DFT results

Hf2TiSnS4Se4 (space group C2/m) by SOGGA (remark: doubtful: it includes the strain energy of another functional's geometry) => HfTiS2Se2–HfSnS2Se2 mixing energy (P2/m endmembers as reference) 22.40 meV/atom